Calculated properties

According to r²SCAN, Y₂CoAl₄Ge₂ [#139] has a Re ε_r at 633 nm wavelength of 7.9 and an imaginary part of the dielectric function at 633 nm of 19.
At the r²SCAN level, Zr₂N [#164] shows an Im ε_inter at ħω = 3 eV of 11 and an Im ε_inter at ħω = 5 eV of 8.4.
At the r²SCAN level, La₃ScSn₂ [#71] shows a first-neighbor distance r(Sc–Sn) of 3.20 angstrom and a first-neighbor distance r(La–Sn) of 3.32 angstrom.
At the r²SCAN level, La₆Pt₁₃Al₄ [#229] shows a plasma energy of 2.06 eV, a Fermi velocity v_F (rms) of 2.95 ×10⁵ m/s and an electrical resistivity times electron MFP of 37.3 ×10⁻¹⁶ Ω m².
According to HSE, K₃Y₃PaS₈ [#166] has a calculated smallest direct band-gap energy E_g,dir of 1.80 eV.
At the r²SCAN level, Y₂NiRuZn [#44] shows an elastic stiffness C11 of 149 GPa, an elastic stiffness C12 of 73.3 GPa, an elastic stiffness C13 of 93.8 GPa, an elastic stiffness C22 of 151 GPa, an elastic stiffness C23 of 59.1 GPa and an elastic stiffness C33 of 160 GPa.
According to r2SCAN+U shifted to the HSE06 gap, TlNiO₃ [#14] has a calculated absorption onset relative to the band gap of 0.43 eV, a photon energy hν at the 10 per micron onset of direct absorption of 1.68 eV, a direct contribution to the absorption coefficient at 589 nm of 37 per μm and an ideal solar conversion efficiency of a 0.5 micron thick PV cell without phonon-assisted absorption of 21.6 %.
According to r²SCAN, TiCoAl2 [Cmcm] has a volume-normalized absorption cross section of a small nanosphere in water (400–700 nm) of 14 μm²/μm³ and a volume-normalized absorption cross section of a small nanosphere in water (700–1350 nm) of 5.7 μm²/μm³.
At the r²SCAN level, Sc4TiRu5 [P4/mmm] shows a volume of 16 A^3/atom.
According to r²SCAN, Zr₄RhPt [#65] has a width of the hyperbolic region of 0.00 eV and an average imaginary part of the interband relative permittivity (800–2500 nm) of 37.
At the r²SCAN level, Ba₃(AsO₄)₂ [#166] shows an electron DOS mass m_de of 0.44 m0, a N_C (300 K) of 7.2e+18 cm⁻³, an energy distance from the lowest conduction band to the next of 0.67 eV, a hole effective mass m_h* of 3.9 m0, a density of states effective mass of holes of 6.1 m0 and a 300 K effective density of valence-band states N_V of 3.7e+20 cm⁻³.
At the r²SCAN level, MgIr₅ [#155] shows an Ir 5d PDOS at E_F (states/eV/Ir atom) of 1.31.
At the r²SCAN level, ScOF [#62] shows a number of electrons in occupied 3d states per Sc atom of 1.1, a centre of gravity of the occupied Sc 3d states with respect to the top of the valence band of -2.20 eV, a number of electrons in occupied 2p states per O atom of 5.0, a centre of gravity of the occupied O 2p states with respect to the top of the valence band of -1.03 eV, a number of electrons in occupied 2p states per F atom of 5.6 and a centre of gravity of the occupied F 2p states with respect to the top of the valence band of -3.33 eV.
At the r2SCAN+rVV10 level, KLa₂AgS₄ [#63] shows an average Bader charge of K of 0.84 e, an average Bader charge of Ag of 0.26 e, an average Bader charge of La of 1.90 e and an average Bader charge of S of -1.23 e.
At the r²SCAN level, Y3Fe2Co7 [R-3m] shows a μ_0M_s of 0.93 T and a spin polarization at E_F of -34 %.
At the r2SCAN+rVV10 level, SrFeB [#129] shows a bare conduction-electron plasma energy E_p of 2.23 eV, an unscreened plasma energy (minimum over polarisation directions) of 0.30 eV, a lowest bulk plasmon energy of 11.23 eV, an α_s (opaque sample) of 59 %, a visible transmittance T_vis at a film thickness of 10 nm of 47 % and a width of the hyperbolic region of 0.09 eV.
At the r²SCAN level, the Mössbauer signal from 193Ir nuclei in Ba₄GaIr₂O₁₀ [#36] shows an average isomer shift relative to Ir metal of -0.40 mm/s.
According to r²SCAN, Mn₄CuZnN₂ [#38] has a rigidity modulus of 83.2 GPa, a modulus of elasticity in tension of 200 GPa, a Poisson's ratio ν of 0.20, a density of 6.76 g/cc, a bulk modulus of 112 GPa and an A^U of 0.03.
At the r²SCAN level, Mg₂TlIn [#166] shows a V_zz at the Mg nucleus of -0.41 ×10²¹ V/m², an asymmetry parameter of the electric field gradient at Mg of 0.00, a modulus of the magnesium nuclear quadrupole coupling e²Qq/h of 1.96 MHz, a highest ν_NQR(Mg) of 0.587 MHz, a V_zz at the Tl nucleus of -36.9 ×10²¹ V/m² and an asymmetry parameter of the electric field gradient at Tl of 0.00.
Experimentally, Ta2O5 (phase not stated) has a band gap of 4.1 eV (approximate value). At the r2SCAN + SOC level, Ta₂O₅ [#63] shows an electronic band gap at the r2SCAN+SOC level of 3.63 eV.
At the r²SCAN level, ZrAl₈C₇ [#166] shows an incompressibility of 179 GPa.
According to r²SCAN, CaCu₂Sb₂ [#129] has a lightness (L*) of 72, an a* (CIELAB colour) of -4, a CIELAB b* of -8 and a metric chroma C*_ab of 8.
According to r2SCAN+rVV10, C₁₄H₈N₂O₄ [#7] has an electron DOS mass m_de of 7.3 m0, a N_C (300 K) of 5e+20 cm⁻³, an energy distance from the lowest conduction band to the next of 0.00 eV, a hole effective mass m_h* of 6.3 m0, a density of states effective mass of holes of 6.0 m0 and a 300 K effective density of valence-band states N_V of 3.7e+20 cm⁻³.
According to r²SCAN, CuAgAu₄ [#65] has a volume of 17 A^3/atom.